r2SCAN+rVV10 predicts that the reaction Ru(dmpd)2 → C14H21Ru* + H* (by C-H scission; Ru(dmpd)2 = bis(2,4-dimethylpentadienyl)ruthenium) at a full inhibitor layer of butanethiol (bound by BuSH → C4H9S* + ½ H2; 6.1 per nm²), less one molecule per cell, on clean (111) facet of Cu (1.48 nm² surface unit cell) (remark: a surface atom is drawn up, over an unknown barrier; an unconfirmed saddle) has a Bader charge on the reacting Cu atom in the transition state of 0.46 e, a Bader charge on the reacting C atom in the transition state of -0.15 e and a Bader charge on the reacting H atom in the transition state of -0.07 e. optB88-vdW//r2SCAN+rVV10 gives the reaction [C4H9S]* + SiH2(NEt2)2 → NEt2* + [C4H9S]SiH2(NEt2) (SiH2(NEt2)2 = bis(diethylamino)silane) at a full inhibitor layer of butanethiol (bound by BuSH → C4H9S* + ½ H2; 5.7 per nm²), less one molecule per cell, on bare Ru(0001) (1.57 nm² cell) (remark: not checked against measurements; from a constrained structure, not a true saddle) a ΔE‡ relative to the separated reactants of 3.01 eV and an energy barrier with respect to the adsorbed state of 3.91 eV. r2SCAN+rVV10 predicts that the reaction Ru(CO)3(dmbd·H)* + H2 → Ru(CO)2(dmbd·H)(H2)* + CO on TiN(111), with a full layer of O in the places of the next N, and H on one O in three, carrying the product of O-H* + Ru(dmbd)(CO)3 → O-Ru(CO)3(dmbd·H)* (0.93 nm² surface unit cell) has a Bader charge on the reacting Ru atom in the transition state of 0.95 e and a Bader charge on the reacting C atom in the transition state of 1.17 e. r2SCAN+rVV10 predicts that MoF6 adsorbed on a full inhibitor layer of (dimethylamino)trimethylsilane (bound by SiMe3(NMe2) → SiC5H14N* + ½ H2; 2.0 per nm²), less one molecule per cell, on clean (110) facet of W (1.48 nm² surface unit cell) (remark: not checked against measurements) has an energy change on adsorption of the intact molecule (negative if bound) of -4.11 eV. rev-vdW-DF2//r2SCAN+rVV10 gives MoO2Cl2 adsorbed on a full inhibitor layer of acetylacetone (enol) (bound by Hacac + OH* → C5H7O2* + H2O; 3.1 per nm²), less one molecule per cell, on amorphous Ta2O5 with 4.7 OH per nm² (1.27 nm² cell) (remark: not checked against measurements; one patch of a glass that a learned potential made; the slab has a lower form) an energy change on adsorption of the intact molecule (negative if bound) of -1.33 eV. HSE06-D3(BJ)//r2SCAN+rVV10 gives tetrakis(dimethylamido)hafnium adsorbed on a full inhibitor layer of aniline (bound by aniline → aniline*; 0.9 per nm²) on amorphous Al2O3 with 7.2 F per nm² (1.11 nm² cell) (remark: not checked against measurements; one patch of a glass that a learned potential made; the slab has a lower form) an energy change on adsorption of the intact molecule (negative if bound) of -1.50 eV. transition-state theory on ωB97M-V//r2SCAN+rVV10 gives the reaction Ru(cymene)(chd·H)* + H2 → Ru(chd·H)(H2)* + cymene (with the co-reactant's H-H bond parted) on a-HfO2:OH (6.7 per nm²) with O-Ru(cymene)(chd·H)* from the O-H* + Ru(cymene)(chd) step (1.19 nm² surface unit cell, gas-phase pressure of 10 Pa) (remark: not checked against measurements; a lower path may exist; a structure isn't fully relaxed; crowded by its periodic images; one patch of a glass that a learned potential made; the saddle may be that of another motion; with estimated vibrations) a log10 of the forward rate constant from the adsorbed state (s⁻¹) at 250 °C of -0.7. transition-state theory on optB88-vdW//r2SCAN+rVV10 gives the reaction O-H* + Ru(PhEt)(Et-chd) → O-Ru(PhEt)(Et-chd·H)* (Ru(PhEt)(Et-chd) = (1-ethyl-1,4-cyclohexadiene)(ethylbenzene)ruthenium) on a-InGaZnO4 slab with 6.9 surface OH per nm² (1.16 nm² surface unit cell, gas-phase pressure of 10 Pa) (remark: r2SCAN+rVV10 missed its lab check on sticking probabilities; a lower path may exist; crowded by its periodic images; one patch of a glass that a learned potential made; the slab has a lower form) an activation energy for reaction out of the adsorbed state from the Arrhenius equation at 250 °C of 1.00 eV, a log10 of the forward rate constant from the adsorbed state (s⁻¹) at 250 °C of 2.3, a base-10 logarithm of the reverse rate coefficient in s⁻¹ at 250 °C of 5.9 and a log10 of the gross forward rate per site in s⁻¹ at 250 °C, not corrected for the reverse reaction of 0.2. transition-state theory on optB88-vdW//r2SCAN+rVV10 gives the reaction [C6H5O]* + HfCl4 → Cl* + [C6H5O]HfCl3 at a full inhibitor layer of phenol (bound by phenol + OH* → C6H5O* + H2O; 4.1 per nm²), less one molecule per cell, on a-SiO2 slab with 4.1 surface OH per nm² (1.45 nm² surface unit cell, gas-phase pressure of 10 Pa) (remark: not checked against measurements; an unconfirmed saddle; one patch of a glass that a learned potential made; the slab has a lower form; with estimated vibrations) a log10 of the forward rate constant from the adsorbed state (s⁻¹) at 250 °C of -0.9. r2SCAN+rVV10 gives tetrakis(dimethylamido)hafnium adsorbed on clean (111) facet of Ir (1.02 nm² surface unit cell) an adsorption-induced change in cell dipole moment, positive with the positive end outward of 0.93 e Å, an adsorbate-induced work function shift of -1.66 eV, a zero-point energy correction to the adsorption energy of 0.11 eV and a ΔS_ads^harm at 250 °C, 1 bar of -310 J/(mol K). r2SCAN+rVV10 gives tetrakis(ethylmethylamido)hafnium adsorbed on Si(110), with one H on each top Si atom (1.25 nm² cell) (remark: crowded by its periodic images) an adsorption-induced change in cell dipole moment, positive with the positive end outward of 0.14 e Å, a zero-point energy correction to the adsorption energy of 0.01 eV and a ΔS_ads^harm at 250 °C, 1 bar of -212 J/(mol K). r2SCAN+rVV10 gives the reaction MoO(OH)(acac)2* + H2 → (MoO(OH)(acac)2·H2)* (with its H-H bond parted) on AlN(0001), with NH2 on three in four of the top Al atoms and NH3 on the rest, carrying the product of N-H* + MoO2(acac)2 → N-MoO(OH)(acac)2* (1.00 nm² surface unit cell) (remark: not checked against measurements; its electronic state is in doubt; the path was followed in a higher electronic state; the polar slab has an unscreened field; the precursor's own reaction is doubtful; the reference surface relaxed to a lower form) a final-state energy with products adsorbed, relative to reactants at infinite separation of 0.07 eV. rev-vdW-DF2//r2SCAN+rVV10 predicts that the reaction [C2H5O]* + Ru(tmm)(CO)3 → [C2H5O]Ru(tmm)(CO)2* + CO (Ru(tmm)(CO)3 = tricarbonyl(trimethylenemethane)ruthenium) at a full inhibitor layer of ethanol (bound by EtOH + OH* → C2H5O* + H2O; 3.4 per nm²) on amorphous MoO3, OH coverage 4.1 nm⁻² (native MoOx model) (1.46 nm² surface unit cell) (remark: not checked against measurements; a structure isn't fully relaxed; one patch of a glass that a learned potential made) has a final-state energy with products adsorbed, relative to reactants at infinite separation of 1.23 eV. r2SCAN+rVV10 predicts that the reaction MoOCl4 → MoOCl3* + Cl* on bare c-TaN(100) (distorted) (1.54 nm² surface unit cell) (remark: this method missed its lab check on barriers; a structure isn't fully relaxed; other bonds change too; the ideal slab's distortion is peculiar to this cell) has a ΔE‡ relative to the separated reactants of -7.30 eV. optB88-vdW//r2SCAN+rVV10 gives the reaction Ge-H* + SiCl4 → Ge-Cl* + SiHCl3 on Si0.5Ge0.5(100)(2×1) at 1 ML H coverage (one H on each dimer atom) (1.22 nm² surface unit cell) (remark: r2SCAN+rVV10 missed its lab check on barriers; one random arrangement of the alloy) an energy barrier with respect to the adsorbed state of 1.36 eV and a ΔE‡ relative to the separated reactants of 0.93 eV. optB88-vdW//r2SCAN+rVV10 predicts that the reaction C8H17S* + H2 → OctSH + H* at a full inhibitor layer of 1-octanethiol (bound by OctSH → C8H17S* + ½ H2; 5.9 per nm²) on clean (110) facet of Mo (1.54 nm² surface unit cell) (remark: r2SCAN+rVV10 missed its lab check on layers' densities and losses) has a final-state energy with products adsorbed, relative to reactants at infinite separation of 0.28 eV, a ΔE_r for non-interacting reactants going to non-interacting products of 3.13 eV and an energy cost of desorbing the volatile by-product of 2.85 eV. r2SCAN+rVV10 gives the reaction Ru(EtCp)* + H2 → RuH(EtCp)* + H* (with that H on an atom that held the fragment) on β-Si3N4(0001) with 6.0 OH and 6.0 NH per nm², carrying the product of O-H* + Ru(EtCp)(dmpd) → O-Ru(EtCp)* + Hdmpd (1.50 nm² surface unit cell) (remark: the reference surface relaxed to a lower form; the slab has a lower form) a Bader charge on the reacting O atom in the transition state of -1.41 e and a Bader charge on the reacting Ru atom in the transition state of 0.64 e. transition-state theory on rev-vdW-DF2//r2SCAN+rVV10 gives the reaction [C6H6N]* + HfCl4 → Cl* + [C6H6N]HfCl3 at a full inhibitor layer of aniline (bound by aniline → C6H6N* + ½ H2; 3.0 per nm²) on bare Rh(111) (0.99 nm² cell, gas at 10 Pa) (remark: not checked against measurements; from a constrained structure, not a true saddle; its electronic state is in doubt; r2SCAN+rVV10's magnetism here may be an artefact; the separated products may be too high; with estimated vibrations) a log10 of the site-normalised net rate (s⁻¹) at 150 °C, parallel reactions not considered of 3.7, a log10 of the site-normalised net rate (s⁻¹) at 250 °C, parallel reactions not considered of 3.7 and a log10 of the site-normalised net rate (s⁻¹) at 350 °C, parallel reactions not considered of 3.4. transition-state theory on r2SCAN+rVV10 predicts that H2 adsorbed on amorphous WO3 with 4.1 OH per nm² (a model of tungsten's native oxide), carrying the product of O-H* + Mo(MeCp)(CO)2(NO) → O-Mo(CO)2(NO)* + MeCpH (1.46 nm² surface unit cell) (remark: not checked against measurements; includes a rearrangement of the surface; one patch of a glass that a learned potential made; the precursor's own reaction is doubtful) has a log10 of the rate coefficient for molecular desorption in s⁻¹ at 150 °C of 12.8. transition-state theory on rev-vdW-DF2//r2SCAN+rVV10 predicts that the reaction MoO2Cl2 → MoOCl2* + O* at a full inhibitor layer of (dimethylamino)trimethylsilane (bound by SiMe3(NMe2) → SiC5H14N* + ½ H2; 0.9 per nm²) on clean (010) surface of orthorhombic NiSi (Pnma, b < a and b < c) (1.13 nm² surface unit cell, gas-phase pressure of 10 Pa) (remark: not checked against measurements; from a constrained structure, not a true saddle; the slab has a lower form; with estimated vibrations) has a base-10 logarithm of the reverse rate coefficient in s⁻¹ at 400 °C of 11.3 and a log10 of the gross forward rate per site in s⁻¹ at 400 °C, not corrected for the reverse reaction of 4.2. transition-state theory on ωB97M-V//r2SCAN+rVV10 gives the reaction O-H* + Zr(NMe2)4 → O-Zr(NMe2)3* + HNMe2 (Zr(NMe2)4 = tetrakis(dimethylamido)zirconium) at a full inhibitor layer of butanethiol (bound by BuSH + OH* → C4H9S* + H2O; 3.0 per nm²) on hydroxylated monoclinic ZrO2(-111), with 4.5 bridging OH per nm² (1.33 nm² cell, gas at 10 Pa) (remark: not checked against measurements; an unconfirmed saddle; other bonds change too; the true top may be higher; with estimated vibrations) a base-10 logarithm of the reverse rate coefficient in s⁻¹ at 250 °C of 10.8 and a lg of the reactive collision probability at the surface at 250 °C of -1.2. r2SCAN+rVV10 predicts that H2 adsorbed on amorphous TiO2 with 4.1 OH per nm², carrying the product of O-H* + MoCp2H2 → O-MoH(C5H5)2* + H2 (1.46 nm² cell) (remark: one patch of a glass that a learned potential made) has an adsorption-induced change in cell dipole moment, positive with the positive end outward of -0.01 e Å, a zero-point energy correction to the adsorption energy of 0.04 eV and a ΔS_ads^harm at 250 °C, 1 bar of -64 J/(mol K). transition-state theory on rev-vdW-DF2//r2SCAN+rVV10 gives ethanol adsorbed on wurtzite CoO(0001) with 5.7 bridging OH per nm² (a model of cobalt's native oxide) (1.40 nm² cell, gas at 10 Pa) (remark: not checked against measurements; includes a rearrangement of the surface; this method nearly closes the oxide's gap) a lg θ_eq for molecular adsorption at 250 °C, with no reactions considered of -2.3. transition-state theory on optB88-vdW//r2SCAN+rVV10 gives the reaction O-H* + Ru(EtCp)2 → O-Ru(EtCp)* + EtCpH (Ru(EtCp)2 = bis(ethylcyclopentadienyl)ruthenium) at a full inhibitor layer of aniline (bound by aniline + OH* → C6H6N* + H2O; 4.9 per nm²) on wurtzite ZnO(0001) surface hydroxylated with 5.6 OH/nm² at bridging sites (1.44 nm² surface unit cell, gas-phase pressure of 10 Pa) (remark: not checked against measurements; from a constrained structure, not a true saddle; the polar slab has an unscreened field; with estimated vibrations) a log10 of the forward rate constant from the adsorbed state (s⁻¹) at 250 °C of -79.9.